First-principles data

## monoclinic HfO2(001) on amorphous SiO2, O atom (bonded to 3 Hf at 2.02 to 2.09 Å; 2.5 Å from the defect's centre; 3.3 Å into the monoclinic HfO2 from the interface) at an O vacancy (charge -1; spin moment 1 μB; 2.5 Å into the monoclinic HfO2 from the interface) in a stack
r2SCAN ΔSCF on HSE06 geometries results
remark: atoms' shifts narrowly missed their lab check; one small model of the interface; the mean of any spin-split line
O 1s core-level shift relative to the mean binding energy inside the defect-free monoclinic HfO$_{2}$: -0.57 eV

## ferroelectric LiNbO$_{3}$ (space group R3c, #161), substitutional rhodium impurity at the lithium site, in the growth that favours it most, with chemical potentials relative to the elements of 0 eV for Rh and -3.02 eV for Li
r2SCAN with HSE06 band edges results
remark: not checked against measurements
formation energy (charge -2, Fermi level at VBM): 10.31 eV
defect formation energy at mid-gap: -0.49 eV

## amorphous ternary oxide containing gallium and zinc in a mole ratio of 5 to 1, O atom (bonded to 3 Ga; 2.59 Å from the defect) at an O vacancy holding two H (charge 0; as two H on metals; the missing O was bonded to 2 Ga and 1 Zn; nearest metals Ga at 1.7 Å, Ga at 1.9 Å, Zn at 2.0 Å, Ga at 3.0 Å and Ga at 3.2 Å)
r2SCAN meta-GGA results
remark: not checked against measurements; a learned potential made the glass; with the core hole its sign may differ
initial-state O 1s core-level binding energy shift relative to the O average in the defect-free film: 0.41 eV
initial-state chemical shift of the O 1s XPS binding energy from the same atom's defect-free value: -0.20 eV

## intermediate of the gas-phase ligand exchange Ti(CH3)2Cp2 + AlCl3 → Ti(CH3)2CpCl + AlCpCl2, singlet, with both the old and the new bonds
r2SCAN-D4//ωB97X-D3(BJ) results
remark: not checked against measurements
enthalpy at 298 K with respect to the infinitely separated reactants: -16.5 kJ mol⁻¹

## amorphous ternary oxide containing indium and gallium in a mole ratio of 3 to 1, Ga atom (bonded to 4 O; 3.64 Å from the defect) at an O vacancy (charge +2; the missing O was bonded to 3 In; nearest metals In at 2.2 Å, In at 2.3 Å, In at 2.4 Å, Ga at 3.6 Å and Ga at 3.8 Å)
r2SCAN meta-GGA results
remark: not checked against measurements; a learned potential made the glass; includes a lasting rearrangement of the glass; without the cell's charged background, about 0.2 eV higher per unit of positive charge; with the core hole its sign may differ
initial-state Ga 1s core-level binding energy shift relative to the Ga average in the defect-free film: -0.18 eV
initial-state chemical shift of the Ga 1s XPS binding energy from the same atom's defect-free value: 0.12 eV

## the transition state of the gas-phase protolysis W(OH)3Cl2 + H2O → W(OH)4Cl + HCl, doublet path
ωB97X-D3(BJ) results
remark: a structure keeps a stray imaginary mode
modulus of the imaginary frequency ω‡: 711 1/cm
Hirshfeld fragment charge (first reactant): -0.06 e
spin density summed over the first reactant's atoms: 0.96

## the transition state of the gas-phase ligand exchange NbI5 + SiH(CH3)3 → NbHI4 + SiI(CH3)3, singlet path
ωB97X-D3(BJ) results
bond-breaking Nb···I distance: 2.87 Å
Nb-I Mayer bond order (breaking bond): 0.77
bond-breaking Si···H distance: 1.80 Å
Si-H Mayer bond order (breaking bond): 0.25
r(Nb–H) for the bond being formed: 1.74 Å
BO_Mayer(Nb–H) of the forming bond: 0.59

## gaseous dimethylsilane (SiH2Me2), C atom (bonded to 3 H and Si; one of 2 alike), isolated molecule
CCSD(T) with a fixed core hole on r2SCAN+rVV10 geometries results
C 1s BE shift from C with 4 bonded H neighbors in CH$_{4}$ vapor: -0.73 eV

## reaction Ni(CH3CH(CH2)CH3)Cl* + H* → NiCl* + CH3CH(CH3)CH3* on Al-terminated NiAl(100)
harmonic transition-state theory on r2SCAN+rVV10//rev-vdW-DF2 results
remark: the same calculation in rev-vdW-DF2 missed its lab check on barriers
log10(k$_{f}$/s⁻¹) at 200 °C, per site at unit coverages: 1.9
log10(k$_{f}$/s⁻¹) at 300 °C, per site at unit coverages: 3.9
log10(k$_{f}$/s⁻¹) at 400 °C, per site at unit coverages: 5.4
log10 of the reverse rate coefficient in s⁻¹ per surface site at 300 °C, for unit coverages of the reacting species: 8.3

## TiO$_{2}$ (111) surface (space group P4$_{2}$/mnm, #136), rutile-type structure, 15.3 Å slab, with a stepped cut in a cell of 5.46 × 10.69 Å at 102°, for the O atom 0.57 Å below the outermost atom
r2SCAN meta-GGA results
remark: may depend on the slab's thickness; the clean faces are a reconstruction, which may need heat to form
Bader charge: -1.02 e
shortest oxygen-titanium distance: 1.799 Å

## the reaction H2* + I* → HI* + H* on Si-terminated HfSi(210) (axes b < c < a)
RPBE//rev-vdW-DF2 results
remark: not checked against measurements
reaction energy at infinite separation of the adsorbed species: 1.27 eV

## interstitial H in amorphous Sn-Zn-O with an Sn/Zn atomic ratio of 2/1, charge +1, as a hydroxyl whose O is bonded to Zn at 2.12 Å, Sn at 2.20 Å, Sn at 2.30 Å, with the next O 2.17 Å from H
r2SCAN meta-GGA results
remark: a learned potential made the glass; this method's wavenumbers just missed their lab check
harmonic O–H stretch wavenumber: 3644 1/cm
R_O-H: 0.972 Å
Bader net charge on hydrogen: 0.60 e

## fully dehydroxylated, siloxane-bridged α-quartz SiO$_{2}$(0001) following uptake of 7.0 HBr/nm² on the clean surface, removal of one surface atom as H2O(g), 1.44 nm² cell
r2SCAN+rVV10 results
remark: not checked against measurements; a rebuilt layer, which a real surface needn't reach; an upper bound
ΔE$_{rem}$ (minimum over sites found, any ligands supplied by the surface): 1.04 eV

## Ti interstitial in a-Al$_{3}$O$_{3}$N, mean over cells' lowest sites
r2SCAN+rVV10 on r2SCAN geometries results
remark: not checked against measurements; a learned potential made the glass
(4+/3+) defect level above the top of the valence band: 1.65 eV
(3+/2+) defect level above the top of the valence band: 1.93 eV

## V interstitial in a-Ru$_{70}$Ta$_{30}$, relaxed from the largest voids, mean over sites
r2SCAN meta-GGA results
remark: a learned potential made the glass
net atomic charge of V from Bader analysis, saddle point of the easiest hop: 0.92 e
Bader volume of V at the saddle point of the lowest-barrier hop: 9.9 Å^3
m_V at the transition state (TS) of the lowest-barrier hop: 0 μ_B
minimum V–neighbour separation at the saddle point of the most facile hop: 2.28 Å

## Si$_{2}$N$_{2}$O, Si primary knock-on atom (PKA), sinoite structure, axes c < b < a, bonded to 3 N and 1 O, 200-atom cell at 0 K, kicked about 3° off [001], 12° from pointing at a bonded neighbour, on a line that passes 0.2 Å from the Si atom 4.8 Å ahead, one trajectory after a recoil of 22.6 eV
r2SCAN meta-GGA results
remark: not checked against measurements
trajectory maximum of E$_{pot}$ − E$_{pot}$(perfect crystal): 16.39 eV

## MeCp-precovered Rh(211) (1.7 ligands/nm²) with adsorbed HCO, 1.78 nm² cell
RPBE//rev-vdW-DF2 results
remark: the same calculation in rev-vdW-DF2 missed its lab check on clean surfaces; the layer rearranges into a lower form than its reference; the clean surface's cell may differ in width
ΔΔE_ads vs. clean surface (positive = weaker binding): -0.36 eV

## periclase (MgO), substitutional palladium impurity at the magnesium site, net spin 0 μB at charge +2 and 1 μB at charge +1
DD-r2SCAN results
remark: such values missed their lab check
relaxation energy in charge state +2, from the equilibrium geometry of charge state +1: 1.53 eV
Huang–Rhys S of the final charge state +2 after a vertical transition at the geometry of charge state +1: 21
effective phonon energy at charge +2, +2/+1 configuration coordinate: 69 meV
relaxation energy in charge state +1, from the equilibrium geometry of charge state +2: 1.67 eV
Huang–Rhys S of the final charge state +1 after a vertical transition at the geometry of charge state +2: 23
effective phonon energy at charge +1, +2/+1 configuration coordinate: 67 meV

## Si$_{2}$CN$_{4}$ (space group Aea2, #41), substitutional bromine impurity at the nitrogen site, on the 8b site with 1 C neighbours at a mean 1.21 Å
DD-RSH-CAM results
(2+/0) defect level above the top of the valence band: 1.42 eV
(2+/0) defect level below the bottom of the conduction band: 6.04 eV

## Pca2₁ Hf$_{0.5}$Zr$_{0.5}$O$_{2}$ with Ge on 3.12% and Ti on 3.12% of the cation sites, stress-free, one quasi-random Hf15Zr15GeTiO64 cell, uniform polarization reversal with the polar and spacer layers swapping roles
r2SCAN+rVV10 results
remark: another path to the same state is lower
cell volume per cation at the saddle point: 35.34 Å^3
calculated E$_{gap}$ (at the transition state): 3.84 eV

## F-43m BAs with [Sn_B] = 2.3×10²¹ cm⁻³ (6.25% of B sites), periodic array of neutral dopants, at the undoped r2SCAN lattice, no spin-orbit coupling
r2SCAN meta-GGA results
remark: not checked against measurements
doped-to-undoped band velocity ratio at the Fermi surface, corrected for supercell band folding: 0.98
band-unfolding weight on the Fermi surface: 85 %
Sn-derived fraction of the band at the Fermi level E$_{F}$: 9.6 %
band weight on replaced host atom (undoped, at FS): 2.8 %

## H-terminated Ge(110) (one H per top Ge atom) with 8.8 H per nm² replaced by Br, removal of one surface atom as GeBr2(g), 1.36 nm² cell
rev-vdW-DF2//r2SCAN+rVV10 results
remark: not checked against measurements; a rebuilt layer, which a real surface needn't reach; an upper bound
ΔE$_{rem}$ (minimum over sites found, any ligands supplied by the surface): 1.84 eV

## monoclinic HfO$_{2}$, magnesium-sulfur pair (Mg$_\text{Hf}$–S$_\text{O}$), charge -2, on the O site with 3 Hf at 2.04 to 2.14 Å, atom: S with 1 Mg at 2.32 Å, 4 Hf at 2.39 to 3.12 Å and 6 O at 2.74 to 2.94 Å, part of the defect
PBEsol ΔSCF on r2SCAN geometries results
remark: such values missed their lab check, which had only other elements
S 2p XPS chemical shift vs. S on the O site (q = 0): -0.74 eV

## wurtzite AlN (space group P6$_{3}$mc, #186), beryllium-scandium pair (Be$_\text{Al}$–Sc$_\text{Al}$), charge 0, spin 1/2, about C1 symmetry
HSE06 hybrid DFT results
spin population summed over all Al atoms: 0.01 electrons
spin population summed over all Be atoms: 0.01 electrons
spin population summed over all N atoms: 0.99 electrons
spin population summed over all Sc atoms: 0.00 electrons

## decomposition of surface-bound CH$_{2}$CHCH to surface-bound C$_{2}$H$_{2}$ and CH$_{2}$ on aluminum-terminated Ni$_{2}$Al$_{3}$(10$\bar{1}$1)
harmonic transition-state theory on RPBE//rev-vdW-DF2 results
log10(k$_{1}$/s⁻¹), forward step, T = 200 °C: 0.1
log10(k$_{1}$/s⁻¹), forward step, T = 300 °C: 2.4
log10(k$_{1}$/s⁻¹), forward step, T = 400 °C: 4.0
log10 of the reverse rate coefficient in s⁻¹ per surface site at 300 °C, for unit coverages of the reacting species: -0.7

## the gas-phase oxidative addition RhCl(CO) + Cl2 → RhCl3(CO)
ωB97X-D3(BJ) results
remark: spin-contaminated
ΔS‡ at 298 K and 1 bar, singlet, vs. separated reactants: -131.8 J/(mol K)
ZPVE correction to ΔH‡ (singlet path, separated-reactant reference): 2.1 kJ mol⁻¹

## H-terminated Ge(001)-(2×1), reaction Si3H8(g) + H* → Si2H5* + SiH4(g) (exchange with a surface group; the molecule's Si atom gives one of its own H atoms to the leaving group, and takes the surface's) at a surface Sn atom next to Ge, 2.56 nm² cell
transition-state theory on HSE06-D3(BJ)//r2SCAN+rVV10 results
remark: not checked against measurements; a lower path may exist
log10 of the reaction rate per free site in s⁻¹ from the gas at 1 Torr and 300 °C: -8.4
log10 of the reaction rate per free site in s⁻¹ from the gas at 1 Torr and 400 °C: -6.9
log10 of the reaction rate per free site in s⁻¹ from the gas at 1 Torr and 500 °C: -5.8
log k (base 10, s⁻¹) referenced to the adsorbed state, T = 300 °C: -1.9
log k (base 10, s⁻¹) referenced to the adsorbed state, T = 400 °C: 0.3
log k (base 10, s⁻¹) referenced to the adsorbed state, T = 500 °C: 2.0

## hexagonal La$_{2}$O$_{3}$, zinc in an interstitial position
r2SCAN with HSE06 band edges results
remark: r2SCAN misplaces the host's 4f levels; a lower state may be missing; the host's gap may be too narrow
(0/-) defect level above the top of the valence band: 4.60 eV
(0/-) defect level below the bottom of the conduction band: 0.68 eV
(-/3-) defect level above the top of the valence band: 4.71 eV
(-/3-) defect level below the bottom of the conduction band: 0.58 eV

## amorphous ternary oxide containing indium and zinc in a mole ratio of 5 to 1, O atom (neighbours In at 2.10 Å (which has 6 O), In at 2.19 Å (6 O), In at 2.29 Å (6 O), In at 2.39 Å (6 O)), defect-free, quenched sample 6, 1 eV broadening, energy scale calibrated to ZnO's measured peak
r2SCAN with a full core hole results
remark: such values missed their lab check; a learned potential made the glass
oxygen K-edge XAS onset (0.25 Mb cross-section threshold): 531.13 eV
spectral centroid E$_{c}$ of the oxygen K-edge absorption in the range 528 to 548 eV: 538.15 eV
position of the 1st of 3 absorption peaks at the O K edge: 532.5 eV
E$_{peak}$ (O K-edge XAS, 2nd of 3 peaks): 538.4 eV
oxygen K-edge NEXAFS peak position (3rd peak out of 3): 544.1 eV

## 4-atom Mn cluster supported on H-covered Ru(0001) (one full layer of H, all in fcc hollows), unreacted with the surface
GGA-PBEsol results
remark: the same calculation in r2SCAN+rVV10 missed its lab check; a larger cell may hold a lower, longer shape; rests on an intact structure that is metastable against reacting with the surface
heaped or upright minus flat-lying energy difference: 0.74 eV

## β-Ga$_{2}$O$_{3}$ (space group C2/m, #12), substitutional cobalt impurity at the gallium site, on the Ga site with 6 O neighbours at a mean 2.00 Å, net spin 1 μB at charge +1 and 0 μB at charge 0
HISS results
remark: the spin is unsure; such values missed their lab check
vertical emission energy for radiative capture of an electron by the defect in charge state +1: 3.48 eV
vertical defect-to-conduction-band transition energy, initial charge 0: 4.99 eV

## oxidative-addition channel of the gas-phase Rh(acac)(CO) + H$_{2}$S reaction leading to RhH(acac)(SH)(CO), acac: acetylacetonate
ωB97X-D3(BJ) results
entropy change from separated reactants to the transition state on the singlet potential energy surface at 298 K and 1 bar: -157.5 J/(mol K)
ZPE correction to the singlet barrier height measured from the isolated reactants: 3.9 kJ mol⁻¹